DFT results

* SiSn [Pmna], (100) surface, 4.2 Å film, hydrogen-capped: r2SCAN+rVV10 ionization energy 5.11 eV
* rhombohedral SrPuO₄ [R3̄m], (112̄0) face, 7.8 Å film: LDA+U ionization energy 4.90 eV
* tetragonal ordered GaP₀.₅Sb₀.₅ [I4̄2d], (110) face, 12.3 Å film: PBEsol ionization energy 4.88 eV
* Na2HOBr [P21/m], (010) surface, 7.4 Å film: HSE06 ionization energy 6.85 eV